DFT results

gaseous ZrBr4
functional: PBE0-D3(BJ)
Zr-Br distance (centre to ligand): 2.462 Å
intrinsic atomic orbital charge on the central Zr: 1.09 e
Bader charge on the central Zr: 2.21 e